the Σ17 (410)[001] symmetric tilt grain boundary in rutile TiO2 by DFT-HSE06 (remark: not checked against measurements; may depend on the cell's size) → work of separation into two free surfaces 0.68 J/m2
Σ83 (735)[11-2] symmetric tilt grain boundary in rock-salt HfN by DFT-r2SCAN (remark: not checked against measurements) → work of separation into two free surfaces 3.11 J/m2
Σ7 (111) twist grain boundary in fcc Rh by RPBE (remark: not checked against measurements) → work of separation into two free surfaces 3.06 J/m2
Σ13 (510)[001] symmetric tilt grain boundary in fluorite CoSi2 by RPBE (remark: not checked against measurements; may include another fault beside the boundary; a lower structure may exist; may depend on the cell's size) → work of separation into two free surfaces 2.76 J/m2
fcc aluminum bicrystal with a Σ3 (112) symmetric tilt boundary, common axis [1-10] by DFT-r2SCAN (remark: not checked against measurements) → work of separation into two free surfaces 1.65 J/m2
(110) TB in monoclinic ZrO2 by DFT-PBEsol (remark: not checked against measurements; a lower structure may exist; the work of separation may be too high; may not be converged) → work of separation into two free surfaces 2.64 J/m2
Σ53 (720)[001] symmetric tilt grain boundary in diamond-cubic Si by DFT-r2SCAN (remark: not checked against measurements) → work of separation into two free surfaces 2.64 J/m2
Σ3 (112)[1-10] symmetric tilt grain boundary in CsCl-type RuAl by RPBE (remark: not checked against measurements) → work of separation into two free surfaces 4.15 J/m2
Σ13 (320)[001] STGB of CsCl-type IrAl by RPBE (remark: not checked against measurements) → work of separation into two free surfaces 2.46 J/m2
Σ39 (752)[-111] symmetric tilt grain boundary in bcc Nb by DFT-r2SCAN (remark: not checked against measurements) → work of separation into two free surfaces 3.72 J/m2
Σ19 (331)[1-10] symmetric tilt grain boundary in diamond-cubic Ge by DFT-r2SCAN (remark: not checked against measurements; may not be converged) → work of separation into two free surfaces 2.27 J/m2
Σ29 symmetric tilt GB with boundary plane (520) and rotation axis [001] in face-centred cubic Cu by DFT-r2SCAN (remark: not checked against measurements) → work of separation into two free surfaces 2.78 J/m2
Rh2Si-terminated MnP-type RhSi(101) / 7.7 Cl atoms per nm² / Rh2Si-terminated MnP-type RhSi(101) junction, bottom to top, close-packed rows parallel, leads twinned by DFT-r2SCAN (remark: this method missed its lab check; an idealized interface; the parted faces rebuild) → W_sep at the weakest cut 0.50 J/m2
the Σ13 (320)[001] symmetric tilt grain boundary in fcc Ir by DFT-PBEsol (remark: not checked against measurements) → work of separation into two free surfaces 4.92 J/m2
(323) twin boundary in θ-CuAl2 by DFT-PBEsol (remark: not checked against measurements) → work of separation into two free surfaces 2.37 J/m2
symmetric Σ13 (320) [001] tilt boundary in BCC molybdenum by DFT-PBEsol (remark: not checked against measurements) → work of separation into two free surfaces 4.91 J/m2
Σ59 (553)[1-10] symmetric tilt grain boundary in rock-salt TiC by DFT-PBEsol (remark: not checked against measurements) → work of separation into two free surfaces 5.44 J/m2
[1-10]-axis Σ3 (22-1)/(001) asymmetric tilt CSL boundary in W (bcc) by RPBE (remark: not checked against measurements) → work of separation into two free surfaces 5.57 J/m2
the Σ7 (321)[-111] symmetric tilt grain boundary in diamond-cubic C by DFT-HSE06 (remark: not checked against measurements) → work of separation into two free surfaces 7.55 J/m2
symmetric Σ17 (334) tilt boundary about [1-10] in rock-salt-structured MgO by DFT-PBEsol (remark: not checked against measurements) → work of separation into two free surfaces 2.89 J/m2
the (22-41)[1-100] symmetric tilt grain boundary in AlB2-type TiB2 by RPBE (remark: not checked against measurements) → work of separation into two free surfaces 4.89 J/m2
the Σ31 (651)[-111] symmetric tilt grain boundary in CsCl-type NiAl by RPBE (remark: not checked against measurements; a lower structure may exist; may depend on the cell's size) → work of separation into two free surfaces 2.15 J/m2
Σ51 (551)/[1-10] symmetric tilt boundary of FCC Ag by DFT-PBEsol (remark: not checked against measurements) → work of separation into two free surfaces 1.82 J/m2
(41-53) twin boundary of hexagonal close-packed Ru by DFT-PBEsol (remark: not checked against measurements) → work of separation into two free surfaces 4.97 J/m2